SCAN+rVV10 gives W (Im-3m) (-1.5% uniaxial strain along [111]) a D(E) averaged from about 0.2 eV below to about 0.2 eV above E$_{F}$ of 0.421 states/eV per atom, a mean Fermi speed of 8.762 10⁵ m/s, an E$_{strained}$ − E$_{unstrained}$ of 5.350 meV atom⁻¹ and a uniaxial stress (+ tensile, − compressive) of -6.601 GPa. rSCAN gives SrIr2P2 (I4/mmm) (+1.5% uniaxial strain along [110]) a D(E) averaged from about 0.2 eV below to about 0.2 eV above E$_{F}$ of 0.380 states/eV per atom. PBEsol gives TeS (P6$_{3}$/mmc, hexagonal) a D(E) averaged from about 0.2 eV below to about 0.2 eV above E$_{F}$ of 0.584 states/eV per atom, a mean Fermi speed of 7.763 10⁵ m/s and an energy per atom referenced to the P1 structure of 224.8 meV atom⁻¹. LDA gives Sn$_{2}$ZrS$_{4}$Te$_{2}$ (P$\bar{3}$m1, trigonal) (under 2 GPa) a D(E) averaged from about 0.2 eV below to about 0.2 eV above E$_{F}$ of 0.374 states/eV per atom.